According to transition-state theory on optB88-vdW//r²SCAN+rVV10, the reaction [C11H19O2]* + Mo(CO)6 → [C11H19O2]Mo(CO)5* + CO at a full inhibitor layer of 2,2,6,6-tetramethyl-3,5-heptanedione (enol) (bound by Hthd + NH2* → C11H19O2* + NH3; 1.7 per nm²), less one molecule per cell, on NH2/NH-terminated amorphous Si3N4 (4.3 NH2/nm², 4.3 NH/nm²) (A = 1.16 nm², P = 10 Pa) (remark: not checked against measurements; its edge-sharing tetrahedra may be unusually reactive; one patch of a glass that a learned potential made; the reference layer relaxed to a lower form; the slab has a lower form; with estimated vibrations) has a log10 of the net rate per site in s⁻¹, ignoring competing reactions (150 °C) of -10.2, a log10 of the net rate per site in s⁻¹, ignoring competing reactions (250 °C) of -8.3 and a log10 of the net rate per site in s⁻¹, ignoring competing reactions (350 °C) of -7.0. At the HSE06-D3//r²SCAN+rVV10 level, ZrCl4 adsorbed on fluorinated α-Al2O3(0001), with 15.3 bridging F per nm² (coverage 0.73 per nm², intact) (remark: not checked against measurements) shows an adsorption energy (negative if bound) of -0.55 eV. According to r²SCAN+rVV10, SrTiO3 in the perovskite structure with 1 vacant Sr site and 1 vacant O site for every 8 formula units (zero-stress geometry with Cm symmetry, lowest-energy atomic arrangement found, axes chosen so that a_pc ≤ b_pc ≤ c_pc) (remark: not checked against measurements; functionals disagree on whether it's polar; omits the quantum motion that keeps real SrTiO3 non-polar; includes local shifts around the defects) has a mean polar displacement of Ti along a of 0.063 Å, a mean polar displacement of Ti along b of 0.063 Å and a mean polar displacement of Ti along c of 0.026 Å. At the HSE06 on r²SCAN geometries level, the nearest metal to an H on metal at an O vacancy holding one H (charge +1) in amorphous In-Ga-Zn-O (In:Ga:Zn = 4:1:1) (remark: such values missed their lab check, which had only other elements; a learned potential made the glass; some sites include a lasting rearrangement of the glass) shows a size of the quadrupole coupling C_Q of ¹¹⁵In (mean over 8 sites where that is In) of 250 MHz, a size of the quadrupole coupling C_Q of ¹¹⁵In (lowest of 8 sites where that is In) of 70 MHz, a size of the quadrupole coupling C_Q of ¹¹⁵In (highest of 8 sites where that is In) of 404 MHz, a scatter (1σ) of the size of the quadrupole coupling C_Q of ¹¹⁵In (over 8 sites where that is In) of 113 MHz, a size of the quadrupole coupling C_Q of ¹¹⁵In (mean over the 5 sites where it's bonded to 4 O and 1 H) of 301 MHz and a size of the quadrupole coupling C_Q of ¹¹⁵In (mean over the 3 sites where it's bonded to 5 O and 1 H) of 164 MHz. According to r2SCAN meta-GGA, ZrO2 + 3.12 at.% Y + 3.12 at.% Ta (cation basis), orthorhombic Pbca, antipolar (zero external stress, random alloy modelled by one Zr30YTaO64 SQS) (remark: not checked against measurements) has a theoretical band gap (counting any defect levels) of 4.14 eV. At the harmonic transition-state theory on r²SCAN+rVV10//rev-vdW-DF2 level, the reaction AlI4* → AlI3* + I* on Al-terminated θ-CuAl2(001) (remark: the same calculation in rev-vdW-DF2 missed its lab check on barriers) shows a log10 of the backward rate constant in s⁻¹ (300 °C, per site at unit coverages) of 8.9. At the binary-encounter-Bethe (BEB) theory on Hartree-Fock orbitals with an ωB97M-V threshold level, gaseous CoCl(CO)3 (name: tricarbonylchlorocobalt) (remark: not checked against measurements; Hartree-Fock's electronic state may differ from DFT's; a ground state's spin is unsure) shows a total electron-impact ionization cross section at 10 eV of 0.0692 Å², a total electron-impact ionization cross section at 12 eV of 0.387 Å², a total electron-impact ionization cross section at 15 eV of 1.41 Å², a total electron-impact ionization cross section at 20 eV of 3.26 Å², a total electron-impact ionization cross section at 30 eV of 7.16 Å² and a total electron-impact ionization cross section at 50 eV of 11.1 Å². At the r2SCAN meta-GGA level, tetragonal ZrO2:Ge (P42/nmc, Ge at 6.25% of cations) (in-plane lattice fixed to the polar phase's (001) plane at 0% biaxial strain, most stable orientation of this phase, one Zr30Ge2O64 special quasirandom structure) (remark: the same calculation in r2SCAN+rVV10 missed its lab check; the tetragonal cell has distorted in this method) shows an energy relative to the polar Pca21 film of -9.5 meV per formula unit. According to binary-encounter-Bethe (BEB) theory on Hartree-Fock orbitals with an ωB97M-V threshold, gaseous MoCl2(CO)3 (name: tricarbonyldichloromolybdenum) (remark: not checked against measurements; Hartree-Fock's electronic state may differ from DFT's; a ground state's spin is unsure) has a peak total electron-impact ionization cross section of 17.7 Å² and an electron energy at the peak of the ionization cross section of 83 eV. At the HSE06//r²SCAN+rVV10 level, hydroxylated anatase TiO2(001), with 4.7 terminal OH per nm², after adsorbing 3.1 HCl per nm² (1.28 nm² cell) shows a shift of the vacuum level from the unmodified surface (against the potential deep in the slab) of 0.11 eV. According to rev-vdW-DF2//r²SCAN+rVV10, the reaction As (adatom) + Si (top layer) → As (top layer) + Si (adatom) (incorporation of an adatom) on clean Si(001)-2×1 with −3.0% in-plane biaxial strain (in-plane supercell area 2.22 nm²) (remark: not checked against measurements) has an incorporation energy (negative if favourable) of -0.42 eV. At the HISS level, oxygen interstitial (O_i) in amorphous In-Zn oxide with In:Zn = 1:5 (at a site where it rests at charge 0 as a peroxide ion, with O bonded to In at 2.19 Å, Zn at 2.32 Å, and O bonded to Zn at 1.99 Å, Zn at 2.02 Å, In at 2.34 Å) (remark: a learned potential made the glass; not checked against measurements, and a related check on crystals missed; a single hole may be bound too weakly; one site in one model; includes a lasting rearrangement of the glass) shows a transition level below conduction band (0/-1) of 1.54 eV and a transition level above valence band (0/-1) of 1.39 eV. According to DFT (PBEsol), Ca-Ti co-doped wurtzite AlN with 4.17% Ca and 4.17% Ti on the cation sites (fully relaxed, single Al44Ca2Ti2N48 SQS, single domain) (remark: the same calculation in r2SCAN+rVV10 missed its lab check) has a piezoelectric constant d33 of 7.8 pm/V, a piezoelectric constant d31 of -3.1 pm/V, a piezoelectric constant d15 of -3.3 pm/V and a piezoelectric constant d33,f of a clamped film (along c) of 5.53 pm/V. At the PBE0-D3(BJ)//ωB97X-D3(BJ) level, the gas-phase ion-pair formation e⁻ + GaMe(nBu) → Ga(nBu)⁺ + CH3⁻ + e⁻ (remark: not checked against measurements) shows a thermochemical threshold energy at 0 K of 8.62 eV. According to r²SCAN with a full core hole, an O atom (neighbours Ga at 1.81 Å (which has 4 O), Ga at 1.82 Å (4 O), Zn at 2.00 Å (4 O); 2.37 Å from the defect) at an O vacancy (charge +2; the missing O was bonded to 1 In, 1 Ga and 1 Zn; nearest metals Zn at 2.0 Å, In at 2.3 Å, Ga at 2.5 Å, Zn at 3.1 Å and In at 3.3 Å) in melt-quenched amorphous InGaZnO4 (quench rate 270 K/ps) (spectrum broadened by 1 eV, photon energies calibrated using the experimental ZnO peak) (remark: such values missed their lab check; a learned potential made the glass) has an onset of the O K-edge absorption (where the cross-section reaches 0.25 Mb) of 532.56 eV, a centroid of the O K-edge absorption (over 528 to 548 eV) of 538.84 eV, a peak energy of the O K-edge absorption (1st of 2 peaks) of 535.1 eV and a peak energy of the O K-edge absorption (2nd of 2 peaks) of 541.5 eV. According to ωB97M(2)//PBE0-D3(BJ), the gas-phase reaction Si(NH2)(NMe2)3 → Si(NH2)(NMe2)2 + NMe2 (remark: not checked against measurements) has a bond dissociation enthalpy at 298 K of 420.7 kJ/mol.